DFT results

Calculations on Si-site B at a full 60° dislocation in elemental silicon (Fd-3m) (Burgers vector 1/2⟨110⟩, line along ⟨110⟩, glide plane (111), core structure: glide set, with a 5/7 ring and its core atoms paired along the line, one defect per 15.4 Å of line) with r2SCAN yield a shortest interatomic distance from B in the bulk crystal (charge state -1) of 2.08 Å and a Löwdin charge of B in the bulk, charge state -1 of -0.76 e. Calculations on B occupying an interstitial site at a ⟨100⟩ dislocation of edge character in molybdenum (Im-3m) (slip vector ⟨100⟩ on (011), line sense along ⟨011⟩, one defect per 8.9 Å of dislocation length) with PBEsol yield a bulk value of the shortest B bond length of 1.99 Å and a q_Löwdin(B), bulk of -0.86 e. Calculations on boron interstitial at an edge dislocation with Burgers vector b = 1/2⟨111⟩ in wolfram (Im-3m) (Burgers vector b = 1/2⟨111⟩, ξ = ⟨112⟩, glide on (110), linear defect density of 1 per 7.7 Å) with PBEsol yield a shortest bond length of B at the dislocation core of 2.19 Å, a q_Löwdin(B) at the dislocation core of -0.85 e, a distance from the dislocation core center to the most stable site of 1.0 Å and a ΔV/V (Voronoi) of its most favorable site in the clean core of 5.9 %. With PBEsol, we obtain for boron interstitial at an edge dislocation with Burgers vector b = 1/2⟨110⟩ in metallic rhodium (Fm-3m) (Burgers vector b = 1/2⟨110⟩, ξ = ⟨112⟩, glide on (111), linear defect density of 1 per 9.3 Å) a bulk value of the shortest B bond length of 2.02 Å and a q_Löwdin(B), bulk of -0.70 e. With r2SCAN, we obtain for substitutional B on the C site at the Si core of the basal 90° Shockley partial dislocation in carborundum (P63mc) (4H polytype, Burgers vector 1/3⟨1-100⟩, line along ⟨11-20⟩, glide plane (0001), core structure: glide set, with the double-period reconstruction, one defect per 12.3 Å of line) a shortest interatomic distance from B in the bulk crystal (charge state -1) of 1.91 Å and a Löwdin charge of B in the bulk, charge state -1 of -1.15 e. Calculations on B on Ge's site at the Lomer edge dislocation in Ge (Fd-3m) (Burgers vector 1/2⟨110⟩, line along ⟨110⟩, glide plane (001), core structure: 5/7 ring, one defect per 16.1 Å of line) with r2SCAN (remark: the crystal between the cell's cores is strongly sheared) yield a shortest bond length of B at the dislocation core in the -1 charge state of 2.06 Å, a q_Löwdin(B) at the dislocation core, defect charge q = -1 of -0.65 e, a lowest-energy site to core center distance (q = -1) of 4.5 Å and an excess Voronoi volume, in the undecorated dislocation core, of the lowest-energy site for defect charge -1 of -10.7 %.